First-principles data

formula & method & remark & thermochemical threshold at 0 K [eV] \\
\hline
the gas-phase dissociative electron attachment e⁻ + Hf(NMe2)3(OEt) → Hf(NMe2)3 + OEt⁻ & ωB97M-V//ωB97X-D3(BJ) & not checked against measurements & 3.74 \\
polar dissociation of an isolated NbCl$_5$(PH$_3$) molecule to NbCl$_4$(PH$_3$)⁺ and Cl⁻ by electron impact & ωB97M-V//ωB97X-D3(BJ) & not checked against measurements & 6.78 \\
gas-phase dissociative ionization e⁻ + Si(OH)2(OEt)2 → Si(OH)(OEt)2⁺ + OH + 2 e⁻ & ωB97M-V//ωB97X-D3(BJ) & not checked against measurements & 11.87 \\
the gas-phase dissociative electron attachment e⁻ + B(OEt) → B + OEt⁻ & B2GP-PLYP-D3(BJ)//ωB97X-D3(BJ) & not checked against measurements & 4.60 \\
the gas-phase dissociative ionization e⁻ + GeMe2(OH)2 → GeMe2(OH) + OH⁺ + 2 e⁻ & CCSD(T)//ωB97X-D3(BJ) & not checked against measurements & 17.63 \\
gas-phase electron-impact dissociative ionization RuO$_2$I + e⁻ → O⁺ + RuOI + 2e⁻ & ωB97M-V//ωB97X-D3(BJ) & not checked against measurements; unsure, as CCSD(T) disagrees; a ground state's spin is unsure & 18.43 \\
gas-phase dissociative electron attachment e⁻ + Zn(allyl)Me → Zn(allyl) + CH3⁻ & CCSD(T)//ωB97X-D3(BJ) & not checked against measurements & 3.07 \\
gas-phase dissociative ionization e⁻ + SiMe3(OCH2CF3) → SiMe2(OCH2CF3) + CH3⁺ + 2 e⁻ & ωB97M-V//ωB97X-D3(BJ) & not checked against measurements & 13.82 \\